Q: What does r²SCAN give for interstitial B in WSi2 in I4/mmm (most stable site, B next to 4 Si and 4 W, B taken from α-rhombohedral B) (remark: not checked against measurements)?
A: The solution energy E_sol excluding zero-point energy is 2.76 eV.

Q: What does r2SCAN on r2SCAN+rVV10 geometries give for one He atom in non-crystalline TiO₂ (at the minimum-energy site of one simulation cell, centre 2.41 Å from the closest atom of the guest-free glass, closest contact He···O = 2.46 Å) (remark: not checked against measurements; a learned potential made the glass)?
A: The insertion energy (from the gas phase, negative when bound) is 0.19 eV.

Q: What does r²SCAN give for the H interstitial in Ni₃Si in #221 (lowest-energy site, H coordinated by 6 Ni, relative to gas-phase H₂) (remark: not checked against measurements)?
A: The solution energy E_sol excluding zero-point energy is -0.12 eV and the heat of solution with zero-point correction is -0.07 eV.

Q: What does PBE0-D3(BJ) on r2SCAN+rVV10 geometries give for one Ne atom in SiO₂ (amorphous, low density) (at the minimum-energy site of one simulation cell, centre 3.05 Å from the closest atom of the guest-free glass, closest contact Ne···O = 3.06 Å) (remark: not checked against measurements; the glass is a bond-switching model)?
A: The insertion energy (from the gas phase, negative when bound) is -0.08 eV.

Task: estimate the rev-vdW-DF2 on r2SCAN+rVV10 geometries result for one He atom in non-crystalline Si₃N₄ (at the minimum-energy site of one simulation cell, centre 2.61 Å from the closest atom of the guest-free glass, closest contact He···N = 2.63 Å) (remark: not checked against measurements; a learned potential made the glass).
Answer: insertion energy (from the gas phase, negative when bound) 0.14 eV

Q: What does DD-PBE0 on r2SCAN geometries give for interstitial In in OH-containing a-SiO₂ at one OH group per six Si (q = +2, EF = Eg/2 above the VBM, average of the lowest-energy sites of all cells) (remark: not checked against measurements; the glass is a bond-switching model)?
A: The incorporation energy relative to an isolated In atom is -0.47 eV.

Task: estimate the r²SCAN result for Li on Si's site in TaSi2 in P6222 (remark: not checked against measurements).
Answer: defect formation energy of dissolved Li, chemical potentials fixed by bulk Li and bulk Si 0.82 eV

Task: estimate the RPBE on r2SCAN geometries result for a Co atom occupying a Ru lattice site in TiRu in #221 (chemical potentials bounded by the elemental phases or spontaneous vacancy formation, competing compounds not considered) (remark: not checked against measurements).
Answer: defect formation energy of dissolved Co, Ru-rich chemical potentials, bulk Co reference 0.88 eV and defect formation energy of dissolved Co, Ti-rich chemical potentials, bulk Co reference -0.60 eV